Computed values

When inward migration of nitrogen at the Al/Rh-terminated (110) surface of RhAl (1.3 nitrogen atoms nm⁻², surface to subsurface (depth ≤ 2.15 Å), most stable site in each region) is calculated with rev-vdW-DF2 (remark: not checked against measurements), the effective barrier for the overall process, ZPE not included is 1.72 eV, the ZPE-corrected barrier minus uncorrected barrier is 0 eV and the prefactor of the rate constant at 300 °C is 4e+12 s⁻¹.
When C diffusion into the Mo(100) surface (1.3 carbon atoms nm⁻², surface to subsurface (depth ≤ 2.15 Å), most stable site in each region) is calculated with r2SCAN+rVV10 on rescaled rev-vdW-DF2 geometries (remark: the same calculation in rev-vdW-DF2 missed its lab check), the effective barrier for the overall process, ZPE not included is 4.11 eV.
When the reaction O-H* + O-HfBr3* → (O)2HfBr2* + HBr (later ligand exchange; following O-H* + HfBr4 → O-HfBr3* + HBr; the grafted Hf is bonded to two O and one OH of the surface) on hydroxylated m-HfO$_{2}$($\bar{1}$11) with 2.3 terminal and 2.3 bridging OH groups per nm² (in-plane supercell area 1.31 nm²) is calculated with rev-vdW-DF2//r2SCAN+rVV10 (remark: r2SCAN+rVV10 missed its lab check on barriers; a lower path may exist; other bonds change too; the path ends above the lowest product, and the step's own rise may be far lower; the saddle may be that of another motion), the overall energy barrier including desorption (largest rise from any state to a later one) is 2.21 eV.
We ran rev-vdW-DF2 on H diffusion toward the bulk at the (0001) face of Co in its ferromagnetic state (10.5 hydrogen adatoms per square nanometer (5 per cell), all left on the surface but the most weakly bound, which moves from its best surface site to its best buried site no deeper than 2.15 Å) (remark: not checked against measurements) and found that its effective barrier for the overall process, ZPE not included is 0.83 eV, its ZPE-corrected barrier minus uncorrected barrier is 0.02 eV and its prefactor of the rate constant at 300 °C is 9.5e+12 s⁻¹.
We ran RPBE//r2SCAN+rVV10 on the etch step (*Ge)3GeH + Br(g) → (*Ge)3Ge• + HBr(g) (Br• taking H) on H/Ge(111) at a coverage of one H on every top-layer Ge atom (A$_{cell}$ = 1.25 nm²) (remark: r2SCAN+rVV10 missed its lab check on barriers; no saddle was found; semilocal DFT tends to lower or remove radicals' barriers) and found that its overall energy barrier (largest increase from any state to a subsequent one, including desorption) is 0.02 eV.
When the ligand transfer F* + HBr → Br* + HF, which hands Br to a top Sc atom (originally bonded to 5 F) on ScF$_{3}$(100) (5-fold-coordinated site) (1.62 nm² slab cell) is calculated with rev-vdW-DF2//r2SCAN+rVV10 (remark: r2SCAN+rVV10 missed its lab check on barriers; a higher saddle may lie on the way; a lower path may exist; a more strongly bound state lies off this path; the saddle covers only a later part of the step; the saddle may be that of another motion), the overall barrier including desorption (largest rise from any state to a later one) is 0.88 eV.
When penetration of atomic fluorine into the silicon-terminated (111) surface of NiSi$_{2}$ (9.8 fluorine adatoms per square nanometer (5 per cell), all left on the surface but the most weakly bound, which moves from its best surface site to its best buried site no deeper than 2.58 Å) is calculated with r2SCAN+rVV10 on rescaled rev-vdW-DF2 geometries (remark: not checked against measurements; metastable, as a structure with another adatom moved lies lower; a lower minimum on the outer side makes the barrier from there higher; the saddle leads to a state with another adatom moved), the effective barrier for the overall process, ZPE not included is 2.56 eV.
When the ligand transfer F* + B(CH3)3 → CH3* + BF(CH3)2, which hands CH3 to a top Al atom (originally bonded to 3 O and 3 F) on fluorinated α-Al$_{2}$O$_{3}$(0001) with 15.3 F/nm² (1.37 nm² slab cell) is calculated with ωB97M-V//r2SCAN+rVV10 (remark: r2SCAN+rVV10 missed its lab check on barriers; a surface atom is also pulled from its site; the product has a lower form), the overall barrier including desorption (largest rise from any state to a later one) is 2.89 eV.
When the ligand transfer F* + AlCl3 → Cl* + AlFCl2, which hands Cl to a top Al atom (originally bonded to 4 F and 2 O) on AlOF in amorphous form (1.39 nm² slab cell) is calculated with ωB97M-V//r2SCAN+rVV10 (remark: r2SCAN+rVV10 missed its lab check on barriers; a higher saddle may lie on the way; a more strongly bound state lies off this path; one site of one small amorphous model; the saddle covers only part of the step; the saddle may be that of another motion; the starting site has a lower form), the overall barrier including desorption (largest rise from any state to a later one) is 1.83 eV.
We ran r2SCAN+rVV10 on rescaled rev-vdW-DF2 geometries on diffusion of subsurface O toward the Ni/Si-terminated NiSi(010) surface (axis setting b < a < c, 1.7 O atoms nm⁻², from the most stable site in the 2.15–4.3 Å depth window to that in the 0–2.15 Å window) (remark: not checked against measurements; metastable, as a structure with a displaced host atom lies lower; the saddle leads to a state with a displaced host atom) and found that its effective barrier for the overall process, ZPE not included is 0.24 eV.
We ran HSE06-D3(BJ)//r2SCAN+rVV10 on the etch step (*Ge)(*GeH)(*Si)SiH → the surface without it + SiH2(g) (SiH2 leaving, with its neighbour's H) on H/Si$_{0.5}$Ge$_{0.5}$(100)-(2×1) at a coverage of one H on each dimer atom (at the Si that starts bonded to H at 1.49, Si at 2.36, Ge at 2.40 and Ge at 2.45 Å, whose 2.40 Å bond breaks, whose 2.36 Å bond breaks, whose 2.45 Å bond breaks, 1.22 nm² cell) (remark: r2SCAN+rVV10 missed its lab check on barriers; for the first to leave a perfect terrace; one random arrangement of the alloy; other bonds change too; the products lie above the transition state; the saddle covers only part of the step) and found that its overall energy barrier (largest increase from any state to a subsequent one, including desorption) is 5.88 eV.
We ran ωB97M-V//r2SCAN+rVV10 with a CCSD(T) cluster correction on the etch step (*N)2(*NH)Si(NH2) + HF(g) + HF(g) → (*N)(*NH)SiF(NH2) + *NH + HF(g) (HF breaking the Si-N back bond (to *N), with a second HF as the proton's relay) on β-Si$_{3}$N$_{4}$(0001) with a NH$_{2}$ coverage of 6.0 nm⁻² and a NH coverage of 6.0 nm⁻² (1.50 nm² slab cell) (remark: r2SCAN+rVV10 missed its lab check on barriers; a better way to the gas may need less; a higher saddle may lie on the way; the saddle covers only a later part of the step) and found that its overall barrier including desorption (largest rise from any state to a later one) is 1.98 eV.